When the reaction Ga-O + H2S → Ga-SH + H-O of one molecule with one Ga-O bond in glassy Ga2O3 (representative scissile bond of 1.88 Å, attacked Ga center 4-fold coordinated by O, departing O 3-fold by Ga, angled 123° and 136° from that bond) is calculated with PBE0-D3(BJ) on r²SCAN+rVV10 geometries (remark: a learned potential made the glass; the molecule falls apart with no barrier), the computed Γ-point band gap of the product supercell is 3.98 eV. We ran rev-vdW-DF2 on an ordered monolayer of the phosphonic acid C11H23O3P (R-PO(OH)2 → RPO3H* + H*, R = undec-10-enyl, H* on a surface anion) on clean wz-ZnO(10-10) surface (remark: not checked against measurements; a small difference, which magnifies errors; at one density or more, a proton has passed between the heads, so the equation gives their average form) and found that its reaction energy per additional molecule as coverage goes from 2.98 to 3.98 nm⁻² (negative if favourable) is -2.7 eV.